Relaxed structures from a DFT study of one Si atom on free-standing pristine monolayer 1H-WS2

They can include metastable forms, forms that only their symmetry keeps from distorting, and reference structures, such as a clean host or a free molecule. Many lattices were held, and may come from another functional. Learned potentials proposed many of the starting structures, and made any amorphous part.

A sheet (54 S, 1 Si and 27 W atoms, net moment 2 μB), relaxed in r2SCAN+rVV10:
82
Lattice="14.2861 8.2481 0 -14.2861 8.2481 0 0 0 17" pbc="T T F"
S -6.331 3.655 5.848
S -3.158 3.661 5.84
S 0.02 3.661 5.839
S 3.194 3.655 5.847
S -11.094 6.405 5.849
S -7.919 6.404 5.848
S -4.745 6.406 5.848
S -1.569 6.402 5.849
S 1.607 6.406 5.847
S 4.781 6.405 5.847
S 7.957 6.405 5.85
S -12.674 9.152 5.839
S -9.504 9.153 5.847
S -6.331 9.154 5.848
S -3.157 9.152 5.848
S 0.018 9.152 5.847
S 3.193 9.154 5.847
S 6.366 9.153 5.847
S 9.536 9.152 5.841
S -7.918 11.904 5.848
S -4.745 11.901 5.848
S -1.57 11.902 5.847
S 1.607 11.901 5.846
S 4.78 11.904 5.847
S -3.162 14.648 5.84
S 0.022 14.648 5.839
S -1.57 0.906 5.863
W -3.178 1.834 7.399
W 0.039 1.834 7.398
W -7.92 4.572 7.408
W -4.742 4.573 7.407
W -1.569 4.565 7.407
W 1.604 4.573 7.406
W 4.781 4.572 7.408
W -12.686 7.323 7.406
W -9.506 7.321 7.408
W -6.332 7.321 7.409
W -3.157 7.32 7.408
W 0.019 7.32 7.408
W 3.194 7.321 7.407
W 6.367 7.322 7.408
W 9.548 7.324 7.407
W -11.092 10.068 7.406
W -7.918 10.071 7.408
W -4.743 10.069 7.408
W -1.569 10.069 7.408
W 1.605 10.069 7.407
W 4.78 10.071 7.408
W 7.954 10.068 7.407
W -6.33 12.819 7.409
W -3.159 12.82 7.407
W 0.02 12.819 7.406
W 3.192 12.819 7.408
W -1.569 15.544 7.398
S -1.569 0.906 8.965
S -6.331 3.655 8.968
S -3.159 3.655 8.971
S 0.021 3.654 8.97
S 3.193 3.655 8.966
S -11.097 6.406 8.966
S -7.919 6.404 8.969
S -4.745 6.405 8.968
S -1.569 6.401 8.967
S 1.607 6.405 8.967
S 4.781 6.404 8.968
S 7.958 6.406 8.967
S -12.68 9.156 8.968
S -9.505 9.154 8.968
S -6.331 9.154 8.968
S -3.156 9.153 8.969
S 0.018 9.153 8.968
S 3.192 9.153 8.967
S 6.366 9.154 8.968
S 9.542 9.156 8.971
S -7.918 11.904 8.969
S -4.744 11.902 8.968
S -1.569 11.902 8.967
S 1.605 11.902 8.967
S 4.779 11.903 8.969
S -3.155 14.651 8.97
S 0.017 14.651 8.969
Si 12.72 9.149 11.161

A sheet (54 S, 1 Si and 27 W atoms, net moment 2 μB), relaxed in r2SCAN+rVV10:
82
Lattice="14.2861 8.2481 0 -14.2861 8.2481 0 0 0 17" pbc="T T F"
S -0.003 3.674 5.848
S 3.176 3.674 5.847
S -9.516 9.161 5.848
S 12.69 9.162 5.847
S -0.007 14.657 5.849
S 3.18 14.657 5.849
S 1.586 0.915 5.881
S -6.353 3.667 5.865
S -3.178 3.668 5.863
S 6.351 3.667 5.863
S -7.941 6.416 5.87
S -4.765 6.417 5.865
S -1.591 6.418 5.864
S 1.586 6.412 5.868
S 4.763 6.418 5.863
S 7.937 6.416 5.864
S 11.114 6.417 5.868
S -6.347 9.164 5.864
S -3.176 9.165 5.867
S -0.002 9.163 5.865
S 3.173 9.163 5.864
S 6.348 9.165 5.866
S 9.52 9.165 5.863
S -4.761 11.914 5.865
S -1.59 11.911 5.864
S 1.586 11.911 5.864
S 4.763 11.911 5.864
W -3.176 1.832 7.419
W -0.015 1.841 7.407
W 3.188 1.841 7.407
W -4.765 4.583 7.424
W -1.588 4.583 7.42
W 1.586 4.57 7.421
W 4.761 4.583 7.42
W 7.938 4.584 7.424
W -9.536 7.337 7.422
W -6.35 7.333 7.426
W -3.177 7.332 7.426
W -0.003 7.331 7.426
W 3.175 7.331 7.425
W 6.35 7.331 7.425
W 9.523 7.334 7.425
W 12.709 7.338 7.421
W -7.937 10.08 7.421
W -4.763 10.082 7.426
W -1.587 10.08 7.426
W 1.586 10.079 7.424
W 4.76 10.08 7.426
W 7.935 10.083 7.426
W -3.174 12.83 7.425
W -0.002 12.831 7.421
W 3.175 12.83 7.421
W 6.346 12.829 7.426
W 1.586 15.563 7.408
S -1.582 0.92 8.981
S -6.351 3.667 8.986
S -3.176 3.666 8.981
S -0.001 3.659 8.981
S 3.174 3.659 8.981
S 6.349 3.666 8.981
S -11.118 6.419 8.983
S -7.945 6.419 8.983
S -4.765 6.415 8.986
S -1.589 6.413 8.985
S 1.587 6.406 8.982
S 4.761 6.413 8.984
S 7.938 6.416 8.985
S 11.118 6.42 8.981
S -9.531 9.168 8.982
S -6.352 9.166 8.986
S -3.176 9.165 8.987
S 0 9.163 8.986
S 3.172 9.163 8.986
S 6.348 9.164 8.986
S 9.526 9.166 8.984
S -4.762 11.916 8.986
S -1.587 11.916 8.985
S 1.586 11.914 8.982
S 4.759 11.914 8.986
S 0.004 14.667 8.983
Si 1.587 0.917 9.185
S 1.582 0.923 11.153

A sheet (54 S, 1 Si and 27 W atoms), relaxed in r2SCAN+rVV10:
82
Lattice="14.2861 8.2481 0 -14.2861 8.2481 0 0 0 17" pbc="T T F"
S -12.435 9.011 6.805
S 3.19 3.657 6.945
S -0.004 3.88 6.916
S 7.874 6.342 6.926
S -7.87 6.376 6.938
S -4.714 6.389 6.941
S 4.746 6.388 6.939
S 1.6 6.476 6.935
S -1.573 6.659 6.854
S 9.32 9.028 6.853
S -9.412 9.115 6.927
S -6.297 9.134 6.932
S 6.296 9.123 6.931
S 12.511 9.058 6.916
S -3.166 9.23 6.932
S 3.178 9.173 6.93
S 0.031 9.254 6.928
S -7.932 11.869 6.933
S -4.768 11.906 6.93
S -1.573 11.942 6.94
S 1.627 11.931 6.934
S 4.814 11.883 6.932
S 7.984 11.884 6.941
S -3.221 14.62 6.935
S 3.273 14.59 6.928
S 0.014 14.653 6.946
S -3.056 3.596 7.006
Si 0.784 1.379 8.5
W -1.235 2.545 8.498
W 4.772 4.549 8.499
W -4.715 4.554 8.499
W 1.649 4.655 8.499
W -1.531 5.002 8.498
W -9.448 7.287 8.5
W -6.292 7.304 8.5
W 6.318 7.291 8.498
W 9.427 7.256 8.499
W -3.163 7.414 8.499
W 3.177 7.353 8.499
W 0.016 7.452 8.499
W 10.775 9.821 8.498
W -10.957 10.046 8.5
W -7.871 10.041 8.5
W 7.87 10.028 8.498
W -4.749 10.095 8.5
W -1.569 10.128 8.5
W 1.617 10.118 8.5
W 4.756 10.062 8.499
W -6.368 12.785 8.499
W -3.193 12.817 8.5
W 0.033 12.837 8.5
W 3.242 12.792 8.5
W 6.402 12.793 8.499
W -1.621 15.488 8.5
W 1.694 15.462 8.5
S -3.056 3.596 9.99
S 3.19 3.658 10.053
S -0.004 3.879 10.081
S 7.874 6.342 10.071
S -7.87 6.375 10.062
S -4.714 6.388 10.057
S 4.746 6.388 10.059
S 1.601 6.476 10.063
S -1.573 6.658 10.144
S 9.319 9.028 10.144
S -9.413 9.116 10.072
S -6.297 9.134 10.067
S 6.296 9.123 10.066
S 12.51 9.059 10.082
S -3.166 9.23 10.067
S 3.178 9.173 10.069
S 0.031 9.253 10.072
S -7.932 11.87 10.065
S -4.769 11.906 10.069
S -1.573 11.942 10.06
S 1.627 11.931 10.066
S 4.815 11.882 10.067
S 7.984 11.883 10.057
S -3.222 14.621 10.063
S 3.273 14.59 10.073
S 0.013 14.653 10.054
S -12.435 9.011 10.195

A sheet (54 S, 1 Si and 27 W atoms), relaxed in r2SCAN+rVV10:
82
Lattice="14.2861 8.2481 0 -14.2861 8.2481 0 0 0 17" pbc="T T F"
S -0.142 4.191 6.487
S 1.59 6.681 6.792
S 2.976 3.51 6.927
S -3.228 3.64 6.931
S 4.744 6.393 6.902
S -1.673 6.573 6.9
S 3.195 9.244 6.942
S 6.368 9.161 6.945
S -0.033 9.275 6.939
S -7.949 6.394 7.033
S -4.798 6.429 6.979
S 7.95 6.401 6.954
S -12.505 8.846 6.982
S -9.515 9.085 7.031
S -6.384 9.15 7.006
S -3.223 9.208 6.971
S 9.576 9.155 6.981
S -7.992 11.867 6.953
S -4.793 11.91 6.977
S -1.61 11.935 7.008
S 1.585 11.933 7.025
S 4.783 11.915 7.004
S 7.934 11.908 6.982
S -3.129 14.67 7.024
S -1.426 0.976 7.114
S 0.012 14.618 7.118
S 3.195 14.582 7.095
W 0.601 2.437 7.804
W 1.507 4.896 8.313
W -1.62 4.677 8.367
W -0.011 7.431 8.447
W 4.67 4.549 8.457
W -4.755 4.586 8.523
W 7.887 4.568 8.513
W 6.334 7.311 8.48
W 9.531 7.317 8.541
W -3.21 7.377 8.523
W 3.174 7.388 8.454
W -4.796 10.087 8.549
W -1.628 10.098 8.54
W 1.583 10.09 8.534
W 4.791 10.072 8.528
W 7.954 10.057 8.523
W -3.164 1.858 8.557
W -9.503 7.281 8.635
W -6.357 7.319 8.571
W -11.084 9.922 8.606
W -7.967 10.062 8.568
W -3.217 12.813 8.563
W -0.023 12.769 8.621
W 3.207 12.758 8.614
W 6.37 12.803 8.575
W 1.623 15.39 8.728
W -1.583 15.504 8.675
Si 0.046 0.919 9.475
S 0.069 3.707 9.745
S 3.016 3.714 9.949
S -3.109 3.708 10.036
S -1.574 6.434 10.009
S 4.72 6.381 10.008
S 1.572 6.529 10.025
S 6.252 3.695 10.06
S -4.748 6.407 10.104
S 7.895 6.402 10.063
S 6.363 9.115 10.069
S -6.362 9.165 10.122
S -3.206 9.172 10.108
S -0.025 9.177 10.077
S 3.192 9.155 10.069
S 9.516 9.157 10.093
S 4.817 11.842 10.143
S -4.836 11.912 10.103
S -1.656 11.87 10.14
S 7.979 11.88 10.101
S -7.891 6.369 10.162
S -9.476 9.131 10.202
S 1.591 11.84 10.157
S 3.263 14.512 10.23
S -3.246 14.601 10.152
S -0.039 14.495 10.261
S 12.48 9.059 10.406
S -12.44 8.887 10.513

A sheet (54 S, 1 Si and 27 W atoms), relaxed in r2SCAN+rVV10:
82
Lattice="14.2861 8.2481 0 -14.2861 8.2481 0 0 0 17" pbc="T T F"
S -0.001 3.884 6.837
S -10.923 6.306 6.838
S 10.921 6.306 6.837
S -6.312 3.643 6.939
S 6.31 3.643 6.939
S -3.159 3.687 6.944
S 3.157 3.686 6.945
S -7.866 6.382 6.933
S -4.738 6.417 6.933
S 4.736 6.417 6.933
S 7.864 6.382 6.932
S -1.595 6.494 6.932
S 1.593 6.494 6.933
S -9.515 9.139 6.945
S -6.362 9.142 6.933
S 6.359 9.142 6.933
S 9.513 9.14 6.944
S -3.189 9.186 6.933
S -0.001 9.21 6.938
S 3.187 9.185 6.933
S -4.828 11.869 6.932
S -1.615 11.919 6.944
S 1.613 11.919 6.944
S 4.825 11.869 6.933
S -1.619 0.933 6.973
S 1.616 0.933 6.973
S 0 14.63 6.973
W -3.2 1.846 8.5
W 3.198 1.846 8.5
W -0.002 2.246 8.5
W -7.887 4.553 8.5
W -4.739 4.59 8.499
W 4.737 4.589 8.5
W 7.885 4.553 8.499
W -1.574 4.678 8.5
W 1.571 4.678 8.5
W -12.34 7.125 8.501
W 12.339 7.125 8.5
W -9.449 7.271 8.5
W -6.317 7.317 8.5
W 6.315 7.317 8.499
W 9.447 7.271 8.499
W -3.179 7.368 8.499
W -0.001 7.39 8.499
W 3.177 7.368 8.499
Si 14.285 8.247 8.502
W -7.944 10.056 8.5
W -4.792 10.06 8.499
W -1.607 10.099 8.499
W 1.604 10.099 8.499
W 4.79 10.06 8.499
W 7.941 10.056 8.499
W -3.266 12.796 8.499
W -0.001 12.803 8.5
W 3.264 12.795 8.5
S 1.616 0.934 10.028
S 12.667 9.181 10.027
S -0.001 14.629 10.028
S -6.312 3.643 10.06
S 6.31 3.643 10.061
S -3.159 3.687 10.055
S 3.157 3.687 10.055
S -7.866 6.381 10.067
S -4.738 6.417 10.065
S 4.736 6.417 10.066
S 7.864 6.382 10.066
S -1.595 6.494 10.066
S 1.593 6.494 10.066
S -9.515 9.139 10.055
S -6.361 9.142 10.066
S 6.359 9.142 10.066
S 9.512 9.139 10.054
S -3.189 9.186 10.065
S -0.001 9.21 10.06
S 3.187 9.186 10.066
S -4.828 11.869 10.066
S -1.615 11.918 10.054
S 1.613 11.918 10.055
S 4.826 11.868 10.067
S -0.001 3.884 10.162
S -10.922 6.305 10.163
S 10.92 6.306 10.162

A sheet (54 S, 1 Si and 27 W atoms), relaxed in r2SCAN+rVV10:
82
Lattice="14.2861 8.2481 0 -14.2861 8.2481 0 0 0 17" pbc="T T F"
Si 0.364 1.621 6.372
S -12.114 8.825 6.889
S 3.176 3.699 7.372
S -0.064 3.751 7.429
S 4.759 6.435 7.449
S 11.074 6.413 7.449
S -9.397 9.145 7.397
S 12.591 9.175 7.428
S -7.921 11.921 7.442
S -1.607 11.904 7.449
S 1.588 11.895 7.442
S -0.029 14.644 7.371
S 3.254 14.561 7.397
S -3.224 3.693 7.496
S -7.9 6.393 7.463
S -4.769 6.42 7.5
S -1.621 6.437 7.491
S 1.57 6.447 7.451
S 7.926 6.425 7.469
S -6.322 9.158 7.474
S -3.183 9.169 7.484
S -0.015 9.167 7.47
S 3.17 9.173 7.467
S 6.34 9.168 7.484
S 9.487 9.18 7.49
S -4.772 11.911 7.467
S 4.779 11.892 7.474
S 7.928 11.915 7.5
W -12.66 7.323 8.843
W -11.086 10.049 8.844
W -0.127 1.904 8.983
W 1.576 4.581 8.969
W 4.751 4.579 8.976
W 7.929 4.588 9.023
W -9.508 7.321 8.976
W -6.353 7.337 9.048
W -0.014 7.34 9.034
W 3.165 7.335 9.015
W 6.337 7.329 9.032
W 9.509 7.337 9.033
W 12.693 7.34 8.967
W -7.917 10.088 9.01
W -4.763 10.091 9.043
W -1.593 10.092 9.032
W 1.577 10.084 9.023
W 4.752 10.075 9.042
W -3.184 12.835 9.014
W -0.004 12.84 8.976
W 3.177 12.809 9.01
W 6.342 12.829 9.048
W -4.787 4.595 9.068
W -1.634 4.612 9.06
W -3.19 7.351 9.059
W 7.911 10.082 9.058
W 11.061 10.105 9.06
S 1.56 0.93 10.342
S 3.154 3.605 10.481
S -11.15 6.448 10.503
S -9.572 9.18 10.503
S 0.041 14.71 10.48
S -3.198 3.677 10.628
S 0 3.697 10.567
S 6.32 3.675 10.564
S -7.966 6.43 10.591
S -4.778 6.433 10.624
S -1.596 6.438 10.615
S 1.586 6.39 10.561
S 4.738 6.389 10.568
S 7.925 6.413 10.591
S 11.133 6.427 10.56
S 12.669 9.146 10.566
S -6.361 9.18 10.6
S -3.176 9.191 10.61
S -0.004 9.174 10.592
S 3.155 9.157 10.59
S 6.325 9.151 10.609
S 9.498 9.158 10.614
S -4.767 11.934 10.589
S -1.578 11.947 10.567
S 1.563 11.934 10.565
S 4.741 11.915 10.601
S 7.912 11.916 10.624

A sheet (54 S, 1 Si and 27 W atoms), relaxed in r2SCAN+rVV10:
82
Lattice="14.2861 8.2481 0 -14.2861 8.2481 0 0 0 17" pbc="T T F"
S -0.003 3.964 6.519
S -1.622 6.504 6.717
S 1.619 6.505 6.716
S -12.563 9.044 6.715
S 12.562 9.047 6.718
S -3.217 3.615 6.77
S 3.214 3.614 6.769
S -7.948 6.415 6.819
S -4.776 6.418 6.787
S 4.773 6.419 6.786
S 7.945 6.416 6.819
S -9.532 9.159 6.845
S -6.355 9.165 6.808
S -3.185 9.203 6.792
S -0.002 9.222 6.779
S 3.182 9.203 6.792
S 6.353 9.166 6.808
S 9.529 9.159 6.845
S -7.929 11.908 6.805
S -4.764 11.924 6.821
S 4.762 11.924 6.821
S 7.927 11.908 6.805
S -1.578 11.951 6.838
S 1.575 11.95 6.837
S -3.159 14.664 6.875
S -0.002 14.703 6.944
S 3.156 14.664 6.875
W 0.001 1.963 7.732
W -1.606 4.639 8.218
W 1.603 4.639 8.216
W -4.76 4.579 8.343
W 4.757 4.579 8.342
W -3.179 7.355 8.33
W -0.001 7.361 8.294
W 3.176 7.355 8.329
W -7.929 4.582 8.378
W 7.926 4.582 8.378
W -9.513 7.32 8.404
W -6.348 7.329 8.365
W 6.345 7.329 8.365
W 9.51 7.32 8.405
W -11.143 10.045 8.398
W 11.139 10.045 8.4
W -7.93 10.081 8.377
W -4.768 10.083 8.37
W -1.591 10.094 8.365
W 1.588 10.094 8.364
W 4.765 10.084 8.369
W 7.927 10.081 8.376
W -3.186 12.817 8.403
W -0.001 12.826 8.433
W 3.183 12.817 8.403
W -12.655 7.354 8.489
W 12.653 7.354 8.49
S -0.001 3.588 9.615
Si -0.003 1.082 9.812
S -1.573 6.406 9.844
S 1.571 6.405 9.843
S -6.329 3.672 9.928
S -3.126 3.696 9.866
S 3.123 3.695 9.864
S 6.326 3.672 9.929
S -7.911 6.408 9.947
S -4.742 6.413 9.904
S 4.739 6.413 9.903
S 7.908 6.408 9.947
S -0.001 9.148 9.903
S -9.495 9.171 9.943
S -6.343 9.157 9.931
S -3.174 9.159 9.917
S 3.171 9.159 9.917
S 6.34 9.157 9.931
S 9.49 9.171 9.944
S -4.787 11.898 9.945
S 4.785 11.898 9.945
S -1.6 11.89 9.964
S 1.597 11.89 9.964
S -3.23 14.606 9.981
S -0.001 14.622 10.032
S 3.228 14.606 9.981
S -12.349 8.972 10.481
S 12.344 8.974 10.48
